Simulation summary

compound, symmetry, case, theory, formation energy [eV]
La8PtGe5, I-4, "neutral La vacancy (9-fold site), 28-atom cell, from the pure elements", r2SCAN, 3.0